crystal & space group & functional & electron MFP for e-ph scattering ℓ_e-ph(300 K) [nm] & electron-phonon resistivity ρ_e-ph at room temperature [micro-ohm cm] \\
\hline
tetragonal B₄Co₄Gd & P4₂/nmc, #137 & phonons alone in PBEsol, with the spins held in order, at 300 K & 2.2 & 70.59 \\